{"compound": "InAl3P4", "space_group": "P-4m2", "system": "at 0.5 GPa", "method": "WC", "computed lowest direct bandgap [eV]": 1.456}
{"compound": "Zn4SeTe3", "space_group": "Pmm2, #25", "method": "r2SCAN", "computed lowest direct bandgap [eV]": 1.537}
{"compound": "ZnSnP2", "space_group": "P-4m2, #115", "system": "-1% biaxial strain in the (001) plane", "method": "PBEsol+SOC", "computed lowest direct bandgap [eV]": 0.521, "experimental value": "unstrained ZnSnP2 (chalcopyrite, I-42d): band gap = 1.6 eV (direct, approximate value)"}
{"compound": "Mg2Ga3AlO8", "space_group": "R3m, #160", "system": "-2.25% biaxial strain in the (0001) plane, other dimensions held", "method": "HSE06", "computed lowest direct bandgap [eV]": 5.340}
{"compound": "KGaSn", "space_group": "P63/mmc, #194", "method": "HSE12s", "computed lowest direct bandgap [eV]": 0.657}
{"compound": "LiNbO3-type MgTiO3", "space_group": "R3c", "system": "+2% uniaxial strain along [11-20], other dimensions held", "method": "HSE06", "computed lowest direct bandgap [eV]": 5.271, "experimental value": "unstrained MgTiO3 (R-3): band gap = 3.7 eV (298 K)"}
{"compound": "YZnAsS", "space_group": "R-3m, #166", "system": "on the lattice of YZnPS", "method": "HSE06+D3(BJ)", "computed lowest direct bandgap [eV]": 1.894}
{"compound": "In3Al2AsSb4", "space_group": "R3m, #160", "system": "-2% biaxial strain in the (10-10) plane", "method": "r2SCAN0", "computed lowest direct bandgap [eV]": 1.079}